{"formula": "Ag3Cl8", "sg": "C2/m", "xc": "r²SCAN+rVV10", "energy of formation [eV per atom]": -0.46}
{"formula": "lithium orthotantalate", "sg": "Pmn2_1", "xc": "r2SCAN", "energy of formation [eV per atom]": -2.67}
{"formula": "HfCrAl4", "sg": "Pmma", "xc": "r2SCAN", "energy of formation [eV per atom]": -0.11}
{"formula": "La5Co3", "sg": "P-1", "xc": "r2SCAN", "energy of formation [eV per atom]": 0.03}
{"formula": "YMnSi2", "sg": "Pnma", "xc": "r2SCAN", "energy of formation [eV per atom]": -0.66}
{"formula": "AgCu6VMo5O24", "sg": "P1", "xc": "r2SCAN", "energy of formation [eV per atom]": -1.62}
{"formula": "Ca2Au7Zn12", "sg": "P-3", "xc": "r2SCAN", "energy of formation [eV per atom]": -0.34}
{"formula": "Ag6Au5Zn", "sg": "Immm", "xc": "r2SCAN", "energy of formation [eV per atom]": -0.08}
{"formula": "RbCrSnSe4", "sg": "Pm", "xc": "r²SCAN+rVV10", "energy of formation [eV per atom]": -0.87}
{"formula": "NbVB", "sg": "I4/mmm", "xc": "r2SCAN", "energy of formation [eV per atom]": -0.62}
{"formula": "YAgF4", "sg": "Cmmm", "xc": "r2SCAN", "energy of formation [eV per atom]": -3.23}
{"formula": "Rb2SnBr3Cl", "sg": "Immm", "xc": "r²SCAN+rVV10", "energy of formation [eV per atom]": -1.55}